formula & case & method & remark & result \\
\hline
a-SiO2 with a surface OH coverage of 4.1 per nm² & reaction [C8H10O2Si]H* + RuO4 → [C8H10O2Si]ORuO2(OH)* at a full inhibitor layer of trimethoxy(phenyl)silane (bound by SiPh(OMe)3 + H* → SiC8H11O2* + CH4O; 2.1 per nm²), lateral cell area 1.45 nm², under 10 Pa of gas & transition-state theory on optB88-vdW//r²SCAN+rVV10 & not checked against measurements; one patch of a glass that a learned potential made; the slab has a lower form; with estimated vibrations & Ea(from adsorbed state, 250 °C) in the Arrhenius rate law 0.68 eV; log10[k(250 °C)/s⁻¹] for the adsorbed precursor state reacting 4.8; log10 of the reverse rate constant in s⁻¹ at 250 °C -2.4; log10 of the reaction probability per surface collision at 250 °C -6.0 \\
a-Si3N4 with an areal density of 4.3 per nm² for NH2 and 4.3 per nm² for NH & reaction [C6H4S]H* + RuO4 → [C6H4S]ORuO2(OH)* at a full inhibitor layer of benzenethiol (bound by PhSH + NH2* → C6H5S* + NH3; 3.4 per nm²), less one molecule per cell,, lateral cell area 1.16 nm², under 10 Pa of gas & transition-state theory on r²SCAN+rVV10 & not checked against measurements; from a constrained structure, not a true saddle; its edge-sharing tetrahedra may be unusually reactive; one patch of a glass that a learned potential made; the slab has a lower form; the true top may be higher; with estimated vibrations & Ea(from adsorbed state, 250 °C) in the Arrhenius rate law 0.85 eV; log10 of the prefactor of the reaction from the adsorbed state in s⁻¹ at 250 °C 11.4; log10[k(250 °C)/s⁻¹] for the adsorbed precursor state reacting 3.2; log10 of the reverse rate constant in s⁻¹ at 250 °C -4.7; log10 of the reaction probability per surface collision at 250 °C -7.7 \\
a-Ta2O5 with a surface OH coverage of 4.7 per nm² & reaction [C4H12NSi]* + Ru(tmm)(CO)3 → [C4H12NSi]Ru(tmm)(CO)2* + CO (Ru(tmm)(CO)3 = tricarbonyl(trimethylenemethane)ruthenium) at a full inhibitor layer of bis(dimethylamino)dimethylsilane (bound by SiMe2(NMe2)2 + H* → SiC4H12N* + C2H7N; 3.1 per nm²), lateral cell area 1.27 nm², under 10 Pa of gas & transition-state theory on rev-vdW-DF2//r²SCAN+rVV10 & not checked against measurements; an unconfirmed saddle; one patch of a glass that a learned potential made; the slab has a lower form; with estimated vibrations & Ea(from adsorbed state, 250 °C) in the Arrhenius rate law 1.78 eV; log10[k(250 °C)/s⁻¹] for the adsorbed precursor state reacting -4.2; log10 of the reverse rate constant in s⁻¹ at 250 °C 8.1; log10 of the reaction probability per surface collision at 250 °C -19.3 \\
a-Al2O3 with a surface OH coverage of 7.2 per nm² & reaction [C6H5S]* + MoCl5 → Cl* + [C6H5S]MoCl4 at a full inhibitor layer of benzenethiol (bound by PhSH + OH* → C6H5S* + H2O; 2.7 per nm²), less one molecule per cell,, lateral cell area 1.11 nm², under 10 Pa of gas & transition-state theory on HSE06-D3(BJ)//r²SCAN+rVV10 & not checked against measurements; an unconfirmed saddle; one patch of a glass that a learned potential made; the slab has a lower form; with estimated vibrations & Ea(from adsorbed state, 400 °C) in the Arrhenius rate law 0.77 eV; log10[k(400 °C)/s⁻¹] for the adsorbed precursor state reacting 7.5; log10 of the reverse rate constant in s⁻¹ at 400 °C 8.4; log10 of the reaction probability per surface collision at 400 °C 0.0 \\
aminated (001) surface of monoclinic HfO2 with bridging NH2 and OH densities of 3.8 and 3.8 nm⁻², respectively & reaction NH2* + BuSH → SBu* + NH3 (BuSH = butanethiol), lateral cell area 1.06 nm², under 10 Pa of gas & transition-state theory on optB88-vdW//r²SCAN+rVV10 & r2SCAN+rVV10 missed its lab check on sticking probabilities; the slab has a lower form & Ea(from adsorbed state, 250 °C) in the Arrhenius rate law 0.45 eV; log10[k(250 °C)/s⁻¹] for the adsorbed precursor state reacting 8.2; log10 of the reverse rate constant in s⁻¹ at 250 °C 11.1; log10 of the reaction probability per surface collision at 250 °C -2.3 \\
native oxide of molybdenum, modeled as amorphous MoO3 with 4.1 OH per nm² & reaction O-H* + Ru(acac)3 → O-Ru(acac)2* + Hacac (Ru(acac)3 = tris(acetylacetonato)ruthenium), lateral cell area 1.46 nm², under 10 Pa of gas & transition-state theory on rev-vdW-DF2//r²SCAN+rVV10 & this method missed its lab check on sticking probabilities; an electron probably moves on adsorption; an upper limit; from a constrained structure, not a true saddle; one patch of a glass that a learned potential made; the adsorbed molecule is an ion; with estimated vibrations & Ea(from adsorbed state, 250 °C) in the Arrhenius rate law 0.93 eV; log10[k(250 °C)/s⁻¹] for the adsorbed precursor state reacting 1.6 \\
TiN (100), bare & reaction Ru(C6H6)(chd) → Ru(chd)* + C6H6* (Ru(C6H6)(chd) = (benzene)(1,3-cyclohexadiene)ruthenium) at a full inhibitor layer of bis(dimethylamino)dimethylsilane (bound by SiMe2(NMe2)2 → SiC4H12N* + C2H6N*; 1.1 per nm²), less one molecule per cell,, lateral cell area 1.78 nm², under 10 Pa of gas & transition-state theory on optB88-vdW//r²SCAN+rVV10 & not checked against measurements; from a constrained structure, not a true saddle; with estimated vibrations & Ea(from adsorbed state, 250 °C) in the Arrhenius rate law 0.44 eV; log10[k(250 °C)/s⁻¹] for the adsorbed precursor state reacting 8.8; log10 of the reverse rate constant in s⁻¹ at 250 °C -2.5; log10 of the reaction probability per surface collision at 250 °C -0.4 \\
clean Ru(0001) & reaction C6H6 → C6H5* + H* (by C-H scission), lateral cell area 1.01 nm², under 10 Pa of gas & transition-state theory on r²SCAN+rVV10 & this method missed its lab check on sticking probabilities & Ea(from adsorbed state, 250 °C) in the Arrhenius rate law 0.75 eV; log10 of the prefactor of the reaction from the adsorbed state in s⁻¹ at 250 °C 13.0; log10[k(250 °C)/s⁻¹] for the adsorbed precursor state reacting 5.8; log10 of the reverse rate constant in s⁻¹ at 250 °C 8.0; log10 of the reaction probability per surface collision at 250 °C 0.0 \\
hydroxylated monoclinic ZrO2(-111), with 4.5 bridging OH per nm² & reaction [C4H12NSi]* + Ru(EtCp)2 → EtCp* + [C4H12NSi]Ru(EtCp)* (Ru(EtCp)2 = bis(ethylcyclopentadienyl)ruthenium) at a full inhibitor layer of bis(dimethylamino)dimethylsilane (bound by SiMe2(NMe2)2 + H* → SiC4H12N* + C2H7N; 2.3 per nm²), 1.33 nm² cell, gas at 10 Pa & transition-state theory on ωB97M-V//r²SCAN+rVV10 & not checked against measurements; from a constrained structure, not a true saddle; the reference layer relaxed to a lower form; with estimated vibrations & Ea(from adsorbed state, 250 °C) in the Arrhenius rate law 5.73 eV; log10[k(250 °C)/s⁻¹] for the adsorbed precursor state reacting -42.7; log10 of the reaction probability per surface collision at 250 °C -55.7 \\
Cu2O(100) with 5.6 bridging OH/nm² (model of native copper oxide) & reaction OH* + aniline → NHPh* + H2O, lateral cell area 1.43 nm², under 10 Pa of gas & transition-state theory on rev-vdW-DF2//r²SCAN+rVV10 & this method missed its lab check on sticking probabilities & Ea(from adsorbed state, 250 °C) in the Arrhenius rate law 0.54 eV; log10[k(250 °C)/s⁻¹] for the adsorbed precursor state reacting 7.1; log10 of the reverse rate constant in s⁻¹ at 250 °C 6.8; log10 of the reaction probability per surface collision at 250 °C -4.0 \\
a-WO3 with 4.1 OH/nm² (W native oxide model) & reaction OH* + Hacac → acac* + H2O (Hacac = acetylacetone (enol)), lateral cell area 1.46 nm², under 10 Pa of gas & transition-state theory on rev-vdW-DF2//r²SCAN+rVV10 & this method missed its lab check on sticking probabilities; one patch of a glass that a learned potential made; with estimated vibrations & Ea(from adsorbed state, 250 °C) in the Arrhenius rate law 1.28 eV; log10[k(250 °C)/s⁻¹] for the adsorbed precursor state reacting 0.7; log10 of the reaction probability per surface collision at 250 °C -10.5 \\
bare Cu(111) & reaction BuPO3H2 → O2P(OH)Bu* + H* (by O-H scission; BuPO3H2 = butylphosphonic acid), 1.48 nm² cell, gas at 10 Pa & transition-state theory on optB88-vdW//r²SCAN+rVV10 & r2SCAN+rVV10 missed its lab check on sticking probabilities & Ea(from adsorbed state, 250 °C) in the Arrhenius rate law 0.57 eV; log10[k(250 °C)/s⁻¹] for the adsorbed precursor state reacting 7.7; log10 of the reverse rate constant in s⁻¹ at 250 °C 5.7; log10 of the reaction probability per surface collision at 250 °C -0.4 \\
clean Mo(110) & reaction Ru(dmbd)(CO)3 → Ru(CO)3* + dmbd* (Ru(dmbd)(CO)3 = tricarbonyl(2,3-dimethylbutadiene)ruthenium), lateral cell area 1.12 nm², under 10 Pa of gas & transition-state theory on rev-vdW-DF2//r²SCAN+rVV10 & this method missed its lab check on sticking probabilities; from a constrained structure, not a true saddle; with estimated vibrations & Ea(from adsorbed state, 250 °C) in the Arrhenius rate law 0.89 eV; log10[k(250 °C)/s⁻¹] for the adsorbed precursor state reacting 4.3; log10 of the reverse rate constant in s⁻¹ at 250 °C 0.1; log10 of the reaction probability per surface collision at 250 °C 0.0 \\
bare W(110) & reaction [C5H7O2]* + HfI4 → I* + [C5H7O2]HfI3* at a full inhibitor layer of acetylacetone (enol) (bound by Hacac → C5H7O2* + ½ H2; 2.7 per nm²), 1.48 nm² cell, gas at 10 Pa & transition-state theory on optB88-vdW//r²SCAN+rVV10 & not checked against measurements; with estimated vibrations & Ea(from adsorbed state, 250 °C) in the Arrhenius rate law 1.55 eV; log10[k(250 °C)/s⁻¹] for the adsorbed precursor state reacting -2.8; log10 of the reverse rate constant in s⁻¹ at 250 °C 1.0; log10 of the forward turnover frequency in s⁻¹ at 250 °C, neglecting the reverse reaction -11.2 \\
bare C54-TiSi2(001) & reaction [C2H5O]* + HfCl4 → Cl* + [C2H5O]HfCl3 at a full inhibitor layer of ethanol (bound by EtOH → C2H5O* + H*; 5.1 per nm²), 1.57 nm² cell, gas at 10 Pa & transition-state theory on r²SCAN+rVV10 & not checked against measurements; the slab has a lower form; with estimated vibrations & Ea(from adsorbed state, 250 °C) in the Arrhenius rate law 0.65 eV; log10 of the prefactor of the reaction from the adsorbed state in s⁻¹ at 250 °C 11.9; log10[k(250 °C)/s⁻¹] for the adsorbed precursor state reacting 5.7; log10 of the reverse rate constant in s⁻¹ at 250 °C 12.4; log10 of the reaction probability per surface collision at 250 °C -8.5 \\